Calculated properties

Formula  Space group  System  Functional  Remark  Result
HfO2  Pca21  C on O's site next to interstitial H, charge +1, at a 3-fold site of O, C1 symmetry, atom: the defect's C, with 1 H, 1 O and 2 Hf as neighbours  r²SCAN  -  on-site force constant (stiffest axis, with all other atoms held) 40.3 eV/Å²; on-site force constant (middle axis, with all other atoms held) 27.4 eV/Å²; on-site force constant (softest axis, with all other atoms held) 13.2 eV/Å²
α-cristobalite SiO2(101) with 4.9 single silanols per nm²  -  those unreacted O-H bonds that were held in place (4 per cell) around the step O-SiMe3* + AlMe2(OiPr) → O-AlMe(OiPr)* + SiMe4 (earlier: SiMe3(NMe2) binds at O-H and loses NMe2 as HNMe2), 1.6 nm² cell  finite-field PBEsol  not checked against measurements; the product may have lower forms; each bond is taken as a local mode  summed infrared intensity of their stretches (after the step, field normal to the surface) 18 km/mol